Simulation summary

DFT-r2SCAN predicts that CoGa₄ (I4/mmm, no. 139) has a formation energy of -0.08 eV per atom.
DFT-r2SCAN gives ScPt2Zn (Fm-3m) a formation energy of -0.99 eV per atom.